Simulation summary

Q: What does r2SCAN+rVV10 give for tetrakis(dimethylamido)titanium adsorbed on a full inhibitor layer of aniline (bound by aniline → C6H6N* + ½ H2; 1.9 per nm²) on bare Ru(0001) slab (slab cell with a surface area of 1.57 nm²)?
A: The shortest H–Ru distance between the molecule and the surface (H in the molecule, Ru in the surface) is 2.68 Å, the height of the precursor's Ti relative to the undisturbed layer's topmost non-H atom is 3.2 Å and the net charge of the adsorbed molecule by Bader charge analysis is -0.02 e.